Calculated properties

Be(HCO3)2 [C2/c]
functional: DFT-HSE06
calculated direct band gap: 8.32 eV

cubic Li<sub>3</sub>NbS<sub>4</sub> [P-43m]
functional: DFT-r2SCAN
density: 1.79 g/cm3
ΔE vs. competing phases: 53 meV atom⁻¹
E<sub>coh</sub>: 4.16 eV per atom
measured: Li3NbS4 (rock salt): density = 2.92 g/cm³ (powder, mechanochemically prepared, may contain amorphous phase, gas pycnometry)

tetragonal NiPb [P4/nmm]
functional: DFT-r2SCAN
remark: the magnetic order is undecided
net magnetization: 0.32 Bohr magnetons per atom

trigonal NaAcMg<sub>4</sub>Zn<sub>12</sub>N<sub>12</sub> [P312]
functional: r2SCANh
net magnetization: 0.00 Bohr magnetons per atom

corundum-type In2O3 [R-3c]
functional: DFT-r2SCAN
calculated bandgap energy: 1.80 eV
measured: band gap = 3.0 eV (corundum type, approximate)

orthorhombic BaIrSn<sub>2</sub> [Cmcm]
functional: rev-vdW-DF2
ΔE<sub>f</sub>: -0.57 eV per atom

monoclinic CaHg<sub>3</sub>O<sub>2</sub> [C2/m]
functional: DFT-r2SCAN
shear modulus: 23 GPa
tensile modulus: 59 GPa

monoclinic La<sub>2</sub>Ru<sub>2</sub>Sn [C2/c]
functional: DFT-r2SCAN
density: 8.37 g/cm3
ΔE vs. competing phases: 34 meV atom⁻¹
E<sub>coh</sub>: 5.22 eV per atom
Fermi-level density of states: 0.34 per eV per atom

orthorhombic magnesium carbonate [Pnma], (100) face
functional: band alignment in G0W0 (on r2SCAN's bands)
remark: about 0.6 eV less on a face of like energy
ionisation energy of the most stable surface (G₀W₀): 9.66 eV
EA (G0W0, most stable surface): 0.86 eV

cubic MgSc<sub>2</sub>O<sub>4</sub> [Fd-3m], (100) face
functional: G₀W₀@r2SCAN, with the vacuum from r2SCAN
ionisation energy of the most stable surface (G₀W₀): 7.37 eV
EA (G0W0, most stable surface): 0.57 eV

orthorhombic SrCaMgSi<sub>2</sub>O<sub>7</sub> [Cmm2]
functional: DFT-HSE06
calculated bandgap energy: 6.29 eV

rhombohedral LuIn(BO<sub>3</sub>)<sub>2</sub> [R-3]
functional: DD-r2SCANH with spin-orbit coupling
DD-r2SCANH minimum direct gap minus fundamental gap: 0.44 eV